Simulation summary

* (100) monoclinic hafnium zirconate surface (No. 12), t_film = 17.7 Å: PBE (remark: doubtful: the cells may differ in a second way, such as a distortion that only some of them made, so their differences needn't come from the stated change) mean distance to the closest neighbouring atom 2.069 Å, z_max − z_min of the slab's atomic positions 16.73 Å, closest atom–atom distance 2.040 Å
* α-PbO2-type tin(IV) oxide, neutral interstitial Sn (Sn_i), 48-site supercell, μ_O at the O-rich limit: LAK (remark: doubtful: it includes the strain energy of another functional's geometry) formation enthalpy 15.20 eV
* monoclinic In3Al5P8 (No. 8), Ge substituting for Al (Ge_Al) (site 4 of 5), 1 out of 10: PBEsol (remark: doubtful) substitution energy E_sub 1.73 eV
* TiSn2S6, sheet: r2SCAN electron affinity 5.79 eV
* rokühnite (H4FeO2Cl2), (110) face, t_film = 5.8 Å: PBE E_vac − EF 4.12 eV
* trigonal titanium disulphide (No. 164), 2D sheet, 5 ML: PBE+D3(BJ) E_vac − EF 5.82 eV
* (010) orthorhombic TaNbAsP surface (No. 44), t_film = 10.2 Å: PBEsol E_vac − EF 4.67 eV
* Sb4SeTe5 (Cm): PBE+D3(BJ) CBM effective mass 0.14 m_0
* tetragonal HfNbO4 (No. 141): PBE (remark: doubtful) density of states N(E) averaged over approximately EF ± 0.4 eV 0.621 states/eV per atom
* SnGeSi (C2/m), (001) surface, 5.3 Å film, hydrogen-capped: PBEsol z_max − z_min of the non-H nuclei in the slab 4.799 Å, smallest separation between two non-hydrogen atoms 2.335 Å
* AgLiCl2 (R-3m): PBEsol V/N 18.5 Å³/atom
* graphite (C) (P63/mmc): r²SCAN+rVV10 lowest zone-center optical phonon frequency (negative if imaginary) 46.52 1/cm